crystal, space group, case, theory, remark, result
SrY4Se5, R-3m, -, DFT (LDA), doubtful: it includes the strain energy of another functional's geometry, E_form -1.93 eV per atom
Mn6Co5Ga, Cmmm, "(010) surface, 6.0 Å film", DFT-PBEsol, -, specific surface energy 2.77 J m-2